First-principles data

Within rev-vdW-DF2, dissociation of adsorbed AlH(CH3)Cl into AlH(CH3)* and Cl* on Al-terminated Ni2Al3(10-11) (remark: an earlier saddle may be higher) is found to have a Al-Cl distance in the transition state (breaking bond) of 3.18 Å, a magnitude of the transition state's imaginary frequency (rigid slab) of 42 cm-1, a net Bader charge on the adsorbate in the transition state of -1.24 e and a zero-point correction to the forward barrier of 0.00 eV.